Calculated properties

Compound  Symmetry  Case  Method  Remark  Result
CaGeO3 perovskite  Pnma  V substituting for Ge, 1 in 8  DFT-PBEsol  doubtful  calculated maximum bandgap in the neighbourhood of the Fermi energy 2.086 eV
Cd$_3$S$_2$Te(010)  Fdd2  12.8 Å film  HISS+SOC  -  electron affinity (EA) 3.99 eV
La3Zn2Al  P4/mmm  (110) surface, 13.0 Å film  HISS+SOC  -  workfunction 3.10 eV
MnGa$_{12}$ intermetallic  Im$\bar{3}$  -  DFT-PBEsol  -  average DOS within approximately ±0.4 eV of the Fermi level 0.354 states/eV per atom; spin polarization ratio near the Fermi energy 0.94 %; shear modulus (VRH average) 48.22 GPa; Young's modulus E in the Hill approximation 119.5 GPa; elastic stiffness constant C$_{11}$ 138.5 GPa; elastic stiffness constant C$_{12}$ 44.99 GPa
AuCu$_5$ intermetallic  P$\bar{6}$2m  neutral V$_{Cu}$ center (next to 2 Au and 10 Cu), 36-atom cell  DFT-HSE06  -  average DOS within approximately ±0.4 eV of the Fermi level 0.232 states/eV per atom
RbO4I  I41/a  (001) surface, 6.5 Å film  DFT-HSE06  -  γ$_{surf}$ 0.13 J m-2
Zr4N  Cmce  (110) surface, 8.4 Å film  DFT-HSE06  -  average DOS within approximately ±0.2 eV of the Fermi level 0.728 states/eV per atom
hafnium titanium sulfide HfTiS$_2$  Imm2  -  DFT-PBEsol  -  average DOS within approximately ±0.4 eV of the Fermi level 0.221 states/eV per atom; ΔH$_{mix}$ relative to TiS (P$\bar{6}$m2) and HfS (P$\bar{6}$m2) 18.91 meV per atom
Mg$_3$Y$_2$Si$_3$N$_8$  Pm  Sn$_{Si}$ center (site 2 of 2), 1 in 6  r²SCAN+rVV10  -  calculated maximum bandgap in the neighbourhood of the Fermi energy 1.568 eV; calculated energy gap between occupied and unoccupied states 1.568 eV
magnesium lanthanum iron oxide MgLa$_2$FeO$_6$  R$\bar{3}$  neutral V$_{O}$ center, 40-atom cell, from the pure elements  DFT-r2SCAN  -  defect formation enthalpy ΔH$_f$ 2.18 eV
Hg$_2$Zn$_2$S$_3$Se  Pm  neutral Hg$_{Zn}$ center (next to 2 S and 2 Se), 32-atom cell, from the pure elements  DFT-HSE06  doubtful: it includes the strain energy of another functional's geometry  defect formation enthalpy ΔH$_f$ 1.38 eV
lanthanum tantalum oxide LaTaO$_4$  I4$_1$/a  (101) slab, 9.7 Å film  DFT-r2SCAN  -  electron affinity (EA) 0.79 eV